Calculated properties

When Al2SeO6 in P42/mnm, #136 is calculated with HSE06 hybrid DFT, the theoretical minimum vertical gap between the valence and conduction bands is 3.77 eV, the theoretical SOC-corrected band gap is 3.77 eV, the D_calc is 4.80 g/cc and the formation energy with respect to competing phases is 58 meV atom⁻¹.